DFT results

| compound | symmetry | method | result |
|---|---|---|---|
| RbClO₂ | Cmcm, no. 63 | r²SCAN | bulk over shear modulus 2.39; longitudinal sound speed 3.17 km/s; transverse sound speed 1.64 km/s; mean sound speed 1.84 km/s; Debye temperature 201 K; minimum lattice thermal conductivity 0.49 W/(m K) |
| MnB12H12 | C2/m | r2SCAN+rVV10 shifted to the HSE06 gap | refractive index at long wavelengths 1.88; electronic permittivity 3.55; refractive index at 589 nm 1.92; birefringence at long wavelengths 0.103; birefringence at 589 nm 0.116; Abbe number 38 |
| CaP₂O₆ | C2/c, no. 15 | HSE06 | computed band gap 7.6 eV |
| Sr2LaIrO6 | C2/m | r²SCAN | volume 15 Å³/atom |